cubic PbTiO3 (space group Pm-3m) by WC (remark: doubtful) => mean electron effective mass 0.68 m_e
CaRb2H2Cl2 (space group P4/mmm), lattice fixed to that of K2CaH2Cl2 by PBE+D3(BJ) => mean electron effective mass 0.87 m_e
BaPbZr2O6 (space group Amm2) by DFT (PBEsol) (remark: doubtful) => mean electron effective mass 0.68 m_e
Ag5PS4Cl2 (space group Amm2), +1.6% biaxial strain in the (010) plane by DFT (PBE) => mean electron effective mass 0.24 m_e
WSSe (space group Cm), +1.6% biaxial strain in the (100) plane by PBE+D3(BJ) => mean electron effective mass 0.47 m_e
SnAg2Cl6 (space group P4/mnc) by DFT-LDA => mean electron effective mass 0.41 m_e
GeSi5N8 (space group Pm), +0.75% biaxial strain in the (001) plane by GFN1-xTB (tight binding) => mean electron effective mass 0.92 m_e
ordered W0.5Mo0.5S2, isolated sheet, -0.75% in-plane uniaxial strain perpendicular to the shortest lattice vector by GFN1-xTB (tight binding) => mean electron effective mass 0.51 m_e
ordered Cs0.5Rb0.5PbBr3 (space group P4/mmm) by DFT (PBEsol) => mean electron effective mass 0.19 m_e
ordered ZnGa0.5Al1.5O4 (space group Cm) by DFT (PBEsol) => mean electron effective mass 0.30 m_e
PbCd2Se3 (space group I-4m2) by MS2 => mean electron effective mass 0.27 m_e
ordered W0.5Mo0.5Se2 (space group P-6m2), (0001)-plane biaxial strain: +2% by DFT-LDA => mean electron effective mass 0.68 m_e
Sn2HfZrO6 (space group P4/mmm) by DFT (PBEsol) (remark: doubtful) => mean electron effective mass 0.24 m_e
MgHfO3 (space group Cm), on the lattice of CdHfO3 by DFT (PBE) => mean electron effective mass 0.41 m_e
CsAgH4SO5 (space group Cm) by PBEsol+D3(BJ) => mean electron effective mass 1.03 m_e
Ga5B2N7 (space group R3m) by DFT-LDA => mean electron effective mass 0.27 m_e
ordered Ge1.5Si1.5N4 (space group R3), uniaxially strained by -3.6% along [0001] by PBE+D3 => mean electron effective mass 0.40 m_e
ZrOS (space group I-4m2) by r2SCAN+rVV10 => mean electron effective mass 0.22 m_e
Sn3HfS8 (space group R-3m) by DFT (r2SCAN) => mean electron effective mass 0.41 m_e
Mn2P2O7 (space group P2_1/c), biaxially strained by +1.6% in the (001) plane, cell otherwise fixed by DFT-LDA (remark: not the ground state) => mean electron effective mass 2.91 m_e
Ga2SiO5 (space group Pnnm) by r2SCAN+D3(BJ) => mean electron effective mass 0.36 m_e
SnHfSi2O8 (space group P2), (010)-plane biaxial strain: +2% by DFT (PBE) => mean electron effective mass 0.45 m_e
KNa2S3 (space group Amm2), uniaxially strained by +2.25% along [100] by DFT (PBE) => mean electron effective mass 0.53 m_e
Ba2SrSn3O9 (space group P4/mmm) by DFT (PBE) => mean electron effective mass 0.14 m_e
MnIn2F4 (space group I4/mmm) by DFT (r2SCAN) => mean electron effective mass 0.42 m_e
PbSi5N8 (space group R-3m) by DFT (r2SCAN) => mean electron effective mass 0.30 m_e
θ-Al2O3, (001)-plane biaxial strain: -1.6% by DFT-LDA => mean electron effective mass 0.39 m_e
BN (space group P-6m2) by GLLB-SC (remark: doubtful: the k-points may have missed a band edge, or a crossing of bands) => mean electron effective mass 0.85 m_e
ordered W0.5Mo0.5Te2 (space group P-6m2), 4.5 GPa by DFT-LDA => mean electron effective mass 0.38 m_e
In2SeS (space group R3m) by PBE+D3(BJ) => mean electron effective mass 0.10 m_e
NaAs (space group P212121) by DFT-LDA => mean electron effective mass 0.28 m_e
ordered ZnS0.5Se0.5 (space group P3m1), (0001)-plane biaxial strain: -2.4% by DFT (PBEsol) => mean electron effective mass 0.13 m_e